First-principles data

At the r²SCAN+D3(BJ) level, the Cs_Rb defect in RbBe2F5 (space group #5) (x_Cs = 25%) shows a calculated widest gap near the Fermi level of 8.306 eV and a calculated gap between filled and empty levels of 8.306 eV.
According to vdW-DF2, MgPtIn4(100) (space group #140) (t_film = 6.9 Å) has a work function of 4.25 eV.
According to hybrid DFT (HSE06), WRh2Cu (space group #139) (remark: doubtful: it includes the strain energy of another functional's geometry) has an energy of formation of -0.21 eV per atom.
At the DFT (r2SCAN) level, Sc2Ir3Rh3B4 (space group #10) shows a density of states within about 0.4 eV of the Fermi level of 0.381 states/eV per atom.
According to r²SCAN+D3(BJ)-ATM, Y5HfN6(010) (space group #12) (t_film = 5.1 Å) has a work function of 2.26 eV.
At the hybrid DFT (HSE06) level, the Pt_Cu defect in Cu3Au-type PdCu3 (1 in every 24 substituted) (remark: doubtful: it includes the strain energy of another functional's geometry) shows a substitution energy of -0.12 eV.
At the DFT (r2SCAN) level, InPS2Se2 (space group #5) shows a hole mass (harmonic mean over directions) of 0.679 m_e.
At the rev-vdW-DF2 level, Sn3S4Se2 (space group #12) shows a volume of 24.2 Å³ per atom.